Simulation summary

Crystal & Symmetry & System & Method & Remark & Result \\
\hline
individual Al adatom on Rh(111) at +3% (tensile) in-plane biaxial strain & - & - & RPBE & not checked against measurements; the program warned about an electronic state & surface migration energy by the hopping mechanism, easiest direction 0.224 eV \\
one Re atom on free-standing monolayer 1H-MoS2 with three empty S columns about one ring & - & - & rev-vdW-DF2 on r²SCAN+rVV10 geometries & the same calculation in r2SCAN+rVV10 missed its lab check; a lower state that displaces an atom of the sheet isn't counted & −ΔE_ads at the most stable site, relative to the free atom 7.02 eV; energy at the most stable site relative to an adatom on the pristine sheet -5.16 eV \\
gas-phase dissociative ionization e⁻ + Rh(iPr-amd)(C2H4) → Rh(C2H4) + iPr-amd⁺ (rearranged) + 2 e⁻ & - & iPr-amd: N,N'-diisopropylacetamidinato & B2GP-PLYP-D3(BJ)//ωB97X-D3(BJ) & not checked against measurements & thermochemical threshold at 0 K 8.84 eV \\
amorphous In-Ga-Zn oxide (In:Ga:Zn = 4:1:1) & - & In atom (bonded to 5 O; 3.14 Å from the defect) at an O vacancy (charge +2; the missing O was bonded to 3 In; nearest metals In at 2.3 Å, In at 2.5 Å, In at 2.8 Å, In at 3.0 Å and In at 3.1 Å) & HSE06 on r²SCAN geometries & such values missed their lab check, which had only other elements; a learned potential made the glass & nuclear quadrupole interaction constant C_Q(¹¹⁵In) 311 MHz \\
monoclinic HfO2 & P2_1/c, No. 14 & substitutional Sc on the Hf site paired with substitutional N on the O site, in its lowest form at each charge & DD-r²SCAN & the spin is unsure; not checked against measurements & lowest principal value of the elastic dipole tensor for q = +2, EF = E_VBM (positive = expansive) -4.5 eV; elastic dipole P_mid (intermediate eigenvalue, positive for outward expansion of the crystal), charge +2, EF = VBM 1.1 eV; maximum eigenvalue of the elastic dipole tensor Pij for q = +2 and EF = E_VBM (positive = expansive) 9.8 eV \\
gas-phase reaction EtCpRh(CO)2 + CH3SH → Rh(CH3S)(CO)2 + EtCpH & - & EtCpH: 1-ethylcyclopentadiene & ωB97X-D3(BJ) & - & reaction entropy change ΔS at 298 K and a pressure of 1 bar 9.7 J/(mol K); ZPE contribution to the enthalpy of reaction 3.1 kJ/mol \\
intermediate in the aqueous cleavage of the Si-O bond of SiF-O at a corner of the cube Si8O12, whose other corners bear H (a cluster model of SiO2) by HF with H3O⁺ & - & 3 further explicit waters, etchant at 1 mol/L, its parts already together, associative path; at this point: adduct & ωB97M-V/SMD//B3LYP-D4 & - & Wiberg bond order between the central Si and the leaving O 0.61; IAO-derived charge of the silicon center 1.96 e; IAO atomic charge on the departing O atom -0.98 e \\
an N vacancy near the interface of Si3N4 on the polar faces of GaN & - & 1.4 Å into the amorphous Si3N4 from interface 2, the N face, (000-1), of GaN against Si3N4 & HSE06 hybrid DFT & one site in one model; one charge is only metastable; this method missed its lab check & +1/0 trap level above the GaN valence band edge 3.31 eV \\
non-crystalline Ga-Zn oxide of metal composition Ga:Zn = 5:1 & - & O atom (bonded to 3 Ga at 1.82 to 2.04 Å), defect-free, quenched sample 7 & r2SCAN meta-GGA & such values missed their lab check; a learned potential made the glass & ¹⁷O NMR quadrupolar coupling parameter C_Q 4.94 MHz; electric field gradient asymmetry parameter 0.54 \\
dried amorphous SiO2, with strained, exposed Si and 1.4 free OH per nm² & - & C atom (bonded to 3 H and N; one of 4 alike) of intact adsorbed Zr(NEtMe)4, coverage 0.69 per nm² & r²SCAN ΔSCF on r²SCAN+rVV10 geometries & its lab check passed, but had no case like this; one small patch, and a learned potential made the glass; the surface is metastable, as it has a lower form; at best metastable, as a reacted form is lower & C 1s binding energy (referenced to the vacuum level of the adsorbate-free surface, calibrated to one measured line) 291.08 eV \\
amorphous In-Ga-Zn oxide (In:Ga:Zn = 4:2:3) & - & Ga atom (with a share of the trapped electrons; neighbours O at 1.90, 1.93 and 2.04 Å; nearest metal Zn at 2.60 Å; 1.69 Å from the defect) at an O vacancy (charge 0; the missing O was bonded to 1 In, 1 Ga and 1 Zn; nearest metals Ga at 1.7 Å, Zn at 1.9 Å, In at 2.4 Å, Zn at 3.0 Å and Zn at 3.5 Å) & r²SCAN ΔSCF & not checked against measurements; a learned potential made the glass & Ga 2p core-level binding energy shift relative to the Ga average in the defect-free film -0.73 eV \\
interstitial Fe in organosilicate glass (SiCOH) with a CH3/Si ratio of 2/3 & - & charge -1, Fermi level at mid-gap, mean over cells' lowest sites & HSE06 on r²SCAN geometries & not checked against measurements; the glass is a bond-switching model & solution energy referenced to the isolated Fe atom 1.68 eV \\